formula, space group, case, theory, tensile surface stress averaged over directions [N/m]
TbRuB2(100), Pnma, "outermost layer Ru, subsurface 2 B", r²SCAN, 0.3